Computed values

crystal, space group, method, density [g/cc], formation energy ΔEcp relative to the most competing phases [meV per atom], crystal binding energy relative to isolated atoms [eV per atom], electronic DOS g(EF) [per eV per atom]
Cr4Pt3Ge, "P4/mmm, No. 123", GGA-PBE, 12.54, 17, 4.88, 0.29